Simulation summary

| formula | symmetry | functional | result |
|---|---|---|---|
| C4H3FN2O2 | #14 | r2SCAN+rVV10 | b-axis hole mass m_h,b 6.3 mₑ; m* of holes at 16° from the c-axis 22 mₑ; hole effective mass at 16° from the normal to the bc plane 30 mₑ |
| Cs2U2TiS6 | C2/m | r2SCAN+rVV10 | g(E_F) 0.30 per eV per atom |
| Ag5Au2Al | #55 | r²SCAN | g(E_F) 0.25 per eV per atom |
| GaIBr | #1 | HSE | theoretical minimum vertical gap between the valence and conduction bands 2.91 eV; theoretical E_g (with SOC) 2.68 eV; theoretical minimum direct band gap with spin-orbit coupling 2.71 eV |